Simulation summary

With hybrid DFT (HSE06), we obtain for orthorhombic PtNiMoTa in Pmmm, #47 (remark: without LO-TO splitting) a highest phonon wavenumber at q = 0 (without LO–TO splitting) of 233 cm-1.
With HLE17, we obtain for cubic IrNbSi in F-43m, #216 a theoretical minimum direct energy gap of 0.865 eV.